| crystal | case | method | result |
|---|---|---|---|
| associated pair of Mg-on-Al and Hf-on-Al defects in wurtzite AlN, located at the 180° domain wall with wall plane (11-20) | the armchair inversion boundary, charge 0, defect at (0.333, 0.667, 0) and (-0.667, -0.333, 0) of the non-polar parent's cell, one defect per 107 Å² of wall | r2SCAN+rVV10 | distance from Mg to its nearest bonded neighbour at the lowest-energy domain-wall site 1.99 angstrom; Bader charge of Mg at its most stable site at the domain wall 1.69 e; distance from Hf to its nearest bonded neighbour at the lowest-energy domain-wall site 1.97 angstrom; Bader charge of Hf at its most stable site at the domain wall 2.33 e; distance from Mg to its nearest bonded neighbour in the preferred domain 1.99 angstrom; Mg Bader charge in the more stable domain 1.69 e |
| wurtzite AlN with Mg on an Al site paired with a vacant N site at the 180° domain wall on (10-10) | the zigzag inversion boundary IDB*, charge +2, defect at (0.333, 0.667, 0) and (0.333, 0.667, -0.5) of the non-polar parent's cell, one defect per 93 Å² of wall | r2SCAN+rVV10 | distance from Mg to its nearest bonded neighbour at the lowest-energy domain-wall site 1.99 angstrom; Bader charge of Mg at its most stable site at the domain wall 1.70 e; distance from Mg to its nearest bonded neighbour in the preferred domain 2.01 angstrom; Mg Bader charge in the more stable domain 1.70 e |